{"compound": "orthorhombic Ge₂N₄Sn", "space_group": "No. 74", "system": "+2% biaxial strain in the (001) plane", "method": "r2SCAN+rVV10", "conduction-band effective mass [m_0]": 0.16}
{"compound": "tetragonal I₅Pb₂Rb", "space_group": "No. 140", "system": "at 4 GPa", "method": "PBEsol+D3", "conduction-band effective mass [m_0]": 0.33}
{"compound": "HO₃PSn", "system": "isolated sheet", "method": "PBEsol", "remark": "doubtful", "conduction-band effective mass [m_0]": 2.68}
{"compound": "tetragonal Al₅GaN₆", "space_group": "No. 123", "method": "PBEsol", "conduction-band effective mass [m_0]": 0.50}